Simulation summary

rVV10 predicts that MnGeTe3 (space group R-3) has a ΔEf of -0.07 eV per atom. SevenNet-l3i5 (machine-learned potential) predicts that Mg2Pd5Ag5 (space group C2/m) has a ΔEf of -0.26 eV per atom. PBEsol gives OsRu8As6 (space group R-3) a ΔEf of -0.02 eV per atom. r2SCAN gives CdGeO3 perovskite (space group Pnma) a ΔEf of -1.56 eV per atom. rVV10 gives an atomically thin sheet of ordered Sn0.5Ge0.5Te (space group Pmc2_1) (1 ML) a ΔEf of -0.02 eV per atom. r²SCAN+SOC predicts that InPd4Sb3 (space group Imm2) (remark: doubtful: it includes the strain energy of another functional's geometry) has a ΔEf of -0.47 eV per atom. SevenNet-0 (machine-learned potential) predicts that ZrFe2Zn20 (space group Fd-3m) has a ΔEf of -0.13 eV per atom. SG4 predicts that NbW3Mo2 (space group P4/mmm) (remark: doubtful: it includes the strain energy of another functional's geometry) has a ΔEf of -0.06 eV per atom. MACE-MPA-0 (machine-learned potential) gives ordered PbSr0.5Ca0.5Te2 (space group P2/m) a ΔEf of -1.06 eV per atom. r2SCAN predicts that Pb2ZnReO6 (space group I4/m) has a ΔEf of -1.49 eV per atom. r²SCAN-L predicts that MgPt2Si2 (space group C2/m) (remark: doubtful: it includes the strain energy of another functional's geometry) has a ΔEf of -0.61 eV per atom. PBEsol predicts that Au2AgPd7Sn2 (space group Cm) has a ΔEf of -0.28 eV per atom. PBEsol gives LaCu4In (space group F-43m) a ΔEf of -0.21 eV per atom. PET-OMat-S (machine-learned potential) predicts that ordered Sr0.25Ca0.75HfSb2 (space group R-3m) has a ΔEf of -0.71 eV per atom. rev-vdW-DF2 gives HfZr2S2Te4 (space group Cm) a ΔEf of -1.14 eV per atom. MACE-MPA-0 (machine-learned potential) gives MnCo2Ni2Pt3 (space group Cm) a ΔEf of -0.13 eV per atom. PET-OMat-S (machine-learned potential) gives stannite Cu2HgGeTe4 (space group I-42m) a ΔEf of -0.13 eV per atom. PBEsol predicts that CaYAuSn (space group F-43m) has a ΔEf of -0.78 eV per atom. LDA gives TiVCrMn (space group F-43m) (remark: doubtful: it includes the strain energy of another functional's geometry) a ΔEf of -0.14 eV per atom. PBEsol gives Ta6FeGa2 (space group P-62m) a ΔEf of -0.21 eV per atom. LDA gives Sc4CSeS2 (space group I4/mmm) a ΔEf of -1.71 eV per atom. MS0 gives Zr4N5 (space group I4/m) (remark: doubtful: it includes the strain energy of another functional's geometry) a ΔEf of -1.67 eV per atom. rVV10 predicts that Hf2TiTe9 (space group P-1) has a ΔEf of -0.51 eV per atom. r²SCAN+D4 predicts that an atomically thin sheet of BiIn2SbTe6 (space group Pm) (1 ML) has a ΔEf of -0.24 eV per atom. HSE06 gives La3Pt3Ni (space group Imm2) (remark: doubtful: it includes the strain energy of another functional's geometry) a ΔEf of -1.04 eV per atom. HSE06 predicts that SrMgZnGa2 (space group I-4m2) (remark: doubtful: it includes the strain energy of another functional's geometry) has a ΔEf of -0.35 eV per atom. SevenNet-0 (machine-learned potential) predicts that ordered AlP0.4As0.2Sb0.4 (space group Imm2) has a ΔEf of -0.39 eV per atom. r2SCAN predicts that Fe2Pt2Cu3Ni3 (space group Pm) (remark: doubtful: it includes the strain energy of another functional's geometry) has a ΔEf of 0.02 eV per atom. r2SCAN predicts that Ir4Sn3Pb (space group Imm2) has a ΔEf of -0.15 eV per atom. WC predicts that Ba2H2Br3Cl (space group Pm) (remark: doubtful: it includes the strain energy of another functional's geometry) has a ΔEf of -1.81 eV per atom. LDA gives HfZr2Se3Te3 (space group Cm) (remark: doubtful: it includes the strain energy of another functional's geometry) a ΔEf of -1.12 eV per atom. rVV10 predicts that an atomically thin sheet of TaMoS4 (space group Pmma) (1 ML) has a ΔEf of -0.96 eV per atom.